ωB97X-D3(BJ) run on intermediate complex in the ligand exchange HfF4 + AlI3 → HfF3I + AlFI2 in the gas phase, singlet, not on the pathway, new bonds present alongside those to be cleaved finished: Hf–F distance (bond broken in the reaction) = 2.22 Å, Mayer bond order of the Hf–F bond broken in the reaction = 0.34, Al–I distance (bond broken in the reaction) = 2.53 Å, Mayer bond order of the Al–I bond broken in the reaction = 0.89, separation of the hafnium and iodine atoms between which the reaction forms a bond = 3.04 Å, hafnium-iodine bond order from Mayer analysis for the bond that the reaction forms = 0.42
PBEsol + dilute-defect thermodynamics run on LuSi (lutetium monosilicide) (Cmcm), Si vacancy (remark: not checked against measurements) finished: effective defect formation energy in the stoichiometric compound at low temperature = 2.26 eV
r2SCAN with a full core hole run on amorphous InGaZnO4 (a-InGaZnO4), O atom (neighbours Ga at 1.80 Å (which has 4 O), Zn at 1.86 Å (4 O), Zn at 1.94 Å (4 O); 2.52 Å from the defect) at an O vacancy (charge +2; the missing O was bonded to 1 In, 1 Ga and 1 Zn; nearest metals In at 1.7 Å, Zn at 2.1 Å, Zn at 3.0 Å, Ga at 3.1 Å and Ga at 3.4 Å), spectral broadening 1 eV, measured ZnO peak used as the energy calibration standard (remark: not checked against measurements; a learned potential made the glass; includes a lasting rearrangement of the glass) finished: σ_peak (O K-edge absorption, 1st of 4 peaks) = 1.13 Mb, X-ray absorption cross-section σ at the 2nd of 4 O K-edge peaks = 1.18 Mb, σ_abs at the 3rd of 4 O K-edge peaks = 0.50 Mb, O K-edge absorption cross section at the 4th of 4 peaks = 0.37 Mb
r2SCAN meta-GGA run on amorphous Ga2O3, Ga atom (neighbours O at 1.92, 1.97, 1.97, 1.99 and 2.05 Å; H at 1.72 Å; nearest metal Ga at 2.69 Å; 1.72 Å from the defect) at interstitial H (charge -1; as H on metal; nearest metals Ga at 1.7 Å, Ga at 1.8 Å, Ga at 2.6 Å, Ga at 3.2 Å and Ga at 3.4 Å) (remark: such values missed their lab check; a learned potential made the glass; usually not the lowest form at this charge) finished: ⁷¹Ga quadrupole coupling constant (C_Q) = 6.5 MHz, η (EFG) = 0.72
transition-state theory on r2SCAN+rVV10 run on bare Mo(110), reaction MoCl5 → MoCl4* + Cl* at a full inhibitor layer of pivalic acid (bound by tBuCOOH → C5H9O* + O* + ½ H2; 2.6 per nm²), 1.54 nm² cell, gas at 10 Pa (remark: not checked against measurements; from a constrained structure, not a true saddle; other bonds change too; the inhibitors move aside, over an unknown barrier; the top may be a constrained point on the way into the layer; with estimated vibrations) finished: log10 of the rate constant of the reverse reaction in s⁻¹ at 400 °C = 3.2
PBE0-D3(BJ)//ωB97X-D3(BJ) run on vapor-phase elimination of atomic H from IrH2F to give IrHF (remark: not checked against measurements; a ground state's spin is unsure) finished: bond dissociation energy at 0 K = 3.08 eV
r2SCAN+rVV10 run on amorphous Ta2O5 with a surface OH concentration of 4.7 per nm², reaction O-H* + AlMe2Cl → O-AlMeCl* + CH4 (first ligand exchange), 1.27 nm² supercell (remark: one patch of a glass that a learned potential made) finished: zero-point energy correction to the transition-state energy relative to the separated reactants = -0.04 eV, difference in zero-point energy between the separated products and the separated reactants (products minus reactants) = 0.04 eV
r2SCAN ΔSCF on r2SCAN+rVV10 geometries run on bare Cu(111) slab, C atom (bonded to 2 N, and to Cu of the surface) of intact adsorbed 1,3-dimethylimidazol-2-ylidene, surface concentration Γ = 1.14 nm⁻² (remark: not checked against measurements) finished: core-level C 1s binding-energy shift (relative to C bonded to 2 N in gaseous IMe, after adding the adsorbate-free surface's work function) = 0.55 eV, initial-state part of the C 1s shift (relative to C bonded to 2 N in gaseous IMe, after adding the adsorbate-free surface's work function) = 3.27 eV, final-state (screening) part of the C 1s shift (relative to C bonded to 2 N in gaseous IMe, after adding the adsorbate-free surface's work function) = -2.72 eV
transition-state theory on ωB97M-V//r2SCAN+rVV10 run on OH-terminated amorphous SiO2 (4.1 OH nm⁻²), bis(diethylamino)silane adsorbed on a full inhibitor layer of (dimethylamino)trimethylsilane (bound by SiMe3(NMe2) + H* → SiC3H9* + C2H7N; 2.8 per nm²), less one molecule per cell,, surface cell area 1.45 nm² (remark: not checked against measurements; one patch of a glass that a learned potential made; the slab has a lower form; with estimated vibrations) finished: log10 k_des (k_des in s⁻¹) for desorption of the intact molecule at 150 °C = 10.5, log10 k_des (k_des in s⁻¹) for desorption of the intact molecule at 250 °C = 12.1
optB88-vdW//r2SCAN+rVV10 run on Si(110), with one H on each top Si atom, reaction Si-H* + PH3 → Si-PH2* + H2, 1.25 nm² cell (remark: not checked against measurements) finished: energy change of reaction from isolated reactants to adsorbed products = -0.27 eV, overall reaction energy, separated reactants to separated products = -0.21 eV, desorption energy E_des of the gas-phase product = 0.06 eV
r2SCAN meta-GGA run on amorphous 4:2:3 indium-gallium-zinc oxide, O atom (bonded to 1 In, 1 Ga and 2 Zn; 3.84 Å from the defect) at interstitial H (charge +1; as a hydroxyl; nearest metals Zn at 2.5 Å, In at 2.6 Å, Ga at 2.6 Å, In at 3.3 Å and Ga at 3.4 Å) (remark: such values missed their lab check; a learned potential made the glass; includes a lasting rearrangement of the glass) finished: C_Q(¹⁷O) = 1.25 MHz, η (EFG) = 0.65
r2SCAN+rVV10 with HSE06 band edges run on In4AsP3 (P-43m), interstitial W, an ordered alloy (remark: a lower state may be missing) finished: ZPL energy for hole capture by the +1 charge state = 0.75 eV, Franck-Condon shift dFC for capture of a hole by a center of charge +1 = 0.24 eV, mean phonon energy ħω for hole capture at q = +1 = 25 meV, Huang–Rhys factor S (lower bound, hole capture, q = +1) = 9.5, classical hole capture barrier from the configuration coordinate diagram (initial charge +1) = 0.27 eV, FWHM at 300 K of the luminescence from hole capture by a centre of charge +1 = 0.27 eV
RPBE ΔSCF on r2SCAN+rVV10 geometries run on TiN(111) with a mixed O/OH termination (O:OH = 2:1) filling all sites of the next N layer, N atom (in C4H12N, which has no bond to the surface; bonded to 3 H and C; donating 2 H bonds to O) of reacted BuNH2 (turned into C4H12N (with H from the slab, with no bond to the surface)), surface concentration Γ = 1.08 nm⁻² (remark: not checked against measurements; an idealized termination; other products may be lower; the hole is probably overscreened in this small cell; a charge-transfer final state, so the main line may lie higher) finished: core-level N 1s binding-energy shift (relative to N bonded to 2 H and C in gaseous BuNH2, after adding the adsorbate-free surface's work function) = 0.87 eV
transition-state theory on HSE06-D3(BJ)//r2SCAN+rVV10 with a CCSD(T) cluster correction run on (0001) face of beta-Si3N4 bearing 6.0 fluorine atoms and 6.0 NH groups per square nanometer, etch step (*N)2SiF2 + HF(g) → (*N)SiF3 + *NH (HF breaking the Si-N back bond; once the site has reacted with 1 HF; the site also has a dative bond to *NH2), cell area 1.50 nm² (remark: r2SCAN+rVV10 missed its lab check on barriers) finished: decadic logarithm of the barrier-crossing frequency per vacant site in s⁻¹ from the gas at 1 Torr and 25 °C = -11.4, decadic logarithm of the barrier-crossing frequency per vacant site in s⁻¹ from the gas at 1 Torr and 250 °C = -5.5, decadic logarithm of the barrier-crossing frequency per vacant site in s⁻¹ from the gas at 1 Torr and 600 °C = -2.3
optB86b-vdW on r2SCAN geometries run on TiAl3 (titanium trialuminide) (I4/mmm), In dopant on a Ti site (remark: not checked against measurements) finished: solution energy of In relative to bulk In and bulk Ti = 3.00 eV
PBE0-D3(BJ)/SMD//B3LYP-D4 with no outer waters run on complex-formation step [Ni(NO3)(H2O)5]⁺ + NO3⁻ → [Ni(NO3)2(H2O)4] + H2O in aqueous medium, ligand, in any protonation state: nitrate (remark: the same calculation in ωB97M-V/SMD missed its lab check; the method's mean absolute error on like measurements is 8.8 log units) finished: base-10 logarithm of the binding constant K at 25 °C = 0.0